Computed values

HSE06-D3(BJ)//r2SCAN+rVV10 predicts that the reaction HfCl4 → HfCl3* + Cl* at a full inhibitor layer of benzoic acid (bound by PhCOOH + OH* → C7H5O2* + H2O; 5.0 per nm²), less one molecule per cell, on a-HfO₂ (6.7 OH/nm²) (1.19 nm² supercell) (remark: not checked against measurements; one patch of a glass that a learned potential made) has a ΔE_rxn (separated reactants → adsorbed products) of -0.88 eV. RPBE//r2SCAN+rVV10 predicts that the reaction SiMe2Cl2 → SiMe2Cl* + Cl* (SiMe2Cl2 = dichlorodimethylsilane) on Cu (111), bare (0.88 nm² supercell) (remark: not checked against measurements) has a ΔE_rxn (separated reactants → adsorbed products) of 0.73 eV.